Simulation summary

Compound & Space group & System & Functional & Remark & Formation energy E_f [eV] \\
\hline
NpH3 & P-3m1 & neutral Np vacancy, 48-atom cell, H-rich & HSE06 & doubtful: it includes the strain energy of another functional's geometry & 1.86 \\
RbKMnF6 & F-43m, cubic & neutral Rb vacancy (VRb), 36-site supercell, all Δμ = 0 relative to the elemental phases & PBEsol & - & 5.93 \\
Fe8Al & I4/mmm, tetragonal & neutral antisite Al on the Fe sublattice (AlFe) (next to 2 Al and 12 Fe), in the aluminum-rich limit, using a cell of 27 atoms & r2SCAN & - & -0.59 \\
Mg4La2IrCu & Amm2, orthorhombic & neutral Ir self-interstitial (Ir_{i}), 24-site supercell, all Δμ = 0 relative to the elemental phases & SevenNet-l3i5 (machine-learned potential) & - & -0.39 \\
SrLaRh2N2 & P-4m2, tetragonal & neutral Sr vacancy (VSr), 24-site supercell, all Δμ = 0 relative to the elemental phases & PBEsol & doubtful & 4.04 \\
VTaO4 & I41md, tetragonal & neutral O vacancy (Vac_{O}) (next to 2 Ta and 1 V), 36-site supercell, all Δμ = 0 relative to the elemental phases & r2SCAN & - & 6.25 \\
Ba2Ag4SbAs3 & P-4m2, tetragonal & neutral Ba vacancy (VBa), 30-site supercell, all Δμ = 0 relative to the elemental phases & PBEsol & - & 4.14 \\
WPd2 & Immm, orthorhombic & neutral antisite Pd on the W sublattice (PdW), in the palladium-rich limit, using a cell of 27 atoms & r²SCAN+rVV10 & - & -0.01 \\
NaAg2AlF6 & R-3 & neutral Li interstitial, 30-atom cell, from the pure elements & SevenNet-0 (machine-learned potential) & - & -1.84 \\
In5GaN6 & P2, monoclinic & neutral N vacancy (VN) (next to 4 In), 24-site supercell, all Δμ = 0 relative to the elemental phases & HSE06 & doubtful: it includes the strain energy of another functional's geometry & 1.78 \\
Ca2Pt4AuSn3 & P-4m2, tetragonal & neutral antisite Ca on the Sn sublattice (CaSn) (5-fold site), 30-site supercell, all Δμ = 0 relative to the elemental phases & PBEsol & - & 0.73 \\
UAsS & P4/nmm, tetragonal & neutral As vacancy (VAs), 24-site supercell, all Δμ = 0 relative to the elemental phases & LDA & - & 1.38 \\
Sc3InAl3N7 & Cm & neutral O interstitial, 42-atom cell, from the pure elements & PBEsol & - & 0.06 \\
SiGeO4 & Cmmm, orthorhombic & neutral O vacancy (VO) (next to 2 Ge and 1 Si), 24-site supercell, all Δμ = 0 relative to the elemental phases & r2SCAN & - & 5.16 \\
2H-VSe2 & P63/mmc & neutral O interstitial, 24-atom cell, V-rich & LDA & doubtful: it includes the strain energy of another functional's geometry & 2.01 \\
Pt4SSe5Te2 & P1, triclinic & neutral antisite Pt on the Te sublattice (PtTe) (site 1 of 2), 24-site supercell, all Δμ = 0 relative to the elemental phases & r2SCAN & doubtful: it includes the strain energy of another functional's geometry & 1.05 \\
Au3Ag7In2 & P3m1, trigonal & neutral antisite Au on the Ag sublattice (AuAg) (site 3 of 7), 48-site supercell, all Δμ = 0 relative to the elemental phases & SG4 & doubtful: it includes the strain energy of another functional's geometry & -0.13 \\
V3GaN & Cmcm, orthorhombic & neutral N vacancy (Vac_{N}), 30-site supercell, all Δμ = 0 relative to the elemental phases & r²SCAN+D3(BJ) & - & 3.58 \\
NbMo3Al2C2 & P3m1 & neutral C vacancy (next to 6 Mo), 32-atom cell, from the pure elements & revTPSS & doubtful: it includes the strain energy of another functional's geometry & 0.44 \\
ZrNbSi2As2 & P4mm, tetragonal & neutral Si self-interstitial (Si_{i}), 24-site supercell, all Δμ = 0 relative to the elemental phases & MS-B86bl & doubtful: it includes the strain energy of another functional's geometry & 2.77 \\
Ga3Al3P4As2 & P3m1, trigonal & neutral antisite As on the Al sublattice (AsAl) (site 1 of 3), 48-site supercell, all Δμ = 0 relative to the elemental phases & LDA & doubtful: it includes the strain energy of another functional's geometry & 2.36 \\
RbK3Na2As2 & P3m1, trigonal & neutral antisite Na on the K sublattice (NaK) (next to 4 As, 3 K, 3 Na and 1 Rb), 32-site supercell, all Δμ = 0 relative to the elemental phases & r2SCAN & - & 0.10 \\
Sr3MgAl8 & R3m, rhombohedral & neutral antisite Sr on the Mg sublattice (SrMg), 48-site supercell, all Δμ = 0 relative to the elemental phases & LAK & doubtful: it includes the strain energy of another functional's geometry & -1.16 \\
CaLa2Se4 & P2/m & neutral H interstitial, 28-atom cell, from the pure elements & r2SCAN & - & 1.39 \\